Calculated properties

Crystal & Space group & measured & Functional & Result \\
\hline
C14 Laves phase NbFe$_{2}$ & P6$_{3}$/mmc, No. 194 & a = 4.82, c = 7.87 Å (MgZn2 type (C14)) & rev-vdW-DF2 & a 4.732 Å; c 7.798 Å \\
rhombohedral B4C & R-3m & - & LDA & electronic part of the relative permittivity (ε$_{el}$) 8.21 \\